Computed values

W3VS8 in Pmm2, +3.6% shear strain between [001] and [100]
functional: PBE+D3(BJ)
D(E) averaged from about 0.4 eV below to about 0.4 eV above EF: 0.237 states/eV per atom
strain energy: 6.395 meV/atom
shear stress τ: 3.333 GPa

Cu8NiPt3 in Pmmm
functional: GGA-PBEsol
D(E) averaged from about 0.4 eV below to about 0.4 eV above EF: 0.606 states/eV per atom

Co2NiSe4 in Fd-3m, -2% biaxial strain in the (001) plane
functional: r²SCAN
D(E) averaged from about 0.4 eV below to about 0.4 eV above EF: 0.457 states/eV per atom

InTl in P4/mmm
functional: DFT-LDA
D(E) averaged from about 0.4 eV below to about 0.4 eV above EF: 0.466 states/eV per atom
ΔE relative to the R-3m configuration: 1.789 meV/atom

MoZrS4 in P3m1
functional: rev-vdW-DF2
D(E) averaged from about 0.4 eV below to about 0.4 eV above EF: 0.376 states/eV per atom

InB7N8 in Pmm2
functional: r²SCAN+rVV10
D(E) averaged from about 0.4 eV below to about 0.4 eV above EF: 0.037 states/eV per atom

La4PdCuO8 in C2/m
functional: GGA-PBE
D(E) averaged from about 0.4 eV below to about 0.4 eV above EF: 0.219 states/eV per atom

PtPd2Ni5Si8 in Pm
functional: RPBE
D(E) averaged from about 0.4 eV below to about 0.4 eV above EF: 0.275 states/eV per atom

Nb5HfN6 in P-6m2, on the lattice of HfZr5N6
functional: GGA-PBEsol
D(E) averaged from about 0.4 eV below to about 0.4 eV above EF: 0.355 states/eV per atom

Ti6CN5 in C2/m, +1.5% biaxial strain in the (100) plane
functional: GGA-PBEsol
D(E) averaged from about 0.4 eV below to about 0.4 eV above EF: 0.372 states/eV per atom

NbHfO4 in I41/amd, +1.5% biaxial strain in the (100) plane
functional: GGA-PBE
remark: doubtful: the average over energy may be far from the value at the Fermi level itself, and can even change the other way
D(E) averaged from about 0.4 eV below to about 0.4 eV above EF: 0.620 states/eV per atom

CoMo in R-3m
functional: WC
D(E) averaged from about 0.4 eV below to about 0.4 eV above EF: 1.148 states/eV per atom
highest spin moment of any atom: 0.901 μ_B

Ir3TiO8 in Cmmm, +2% uniaxial strain along [001]
functional: GGA-PBE
D(E) averaged from about 0.4 eV below to about 0.4 eV above EF: 0.417 states/eV per atom
strain energy: 4.826 meV/atom
tension-positive uniaxial stress: 7.318 GPa

Sn3CuAu2 in P-3m1
functional: GGA-PBE
D(E) averaged from about 0.4 eV below to about 0.4 eV above EF: 0.362 states/eV per atom

Zn8Ag5 in I-43m
functional: GGA-PBEsol
remark: doubtful
D(E) averaged from about 0.4 eV below to about 0.4 eV above EF: 0.197 states/eV per atom

HfZrTi2W8 in P3m1, -2.4% biaxial strain in the (0001) plane
functional: GGA-PBEsol
D(E) averaged from about 0.4 eV below to about 0.4 eV above EF: 0.609 states/eV per atom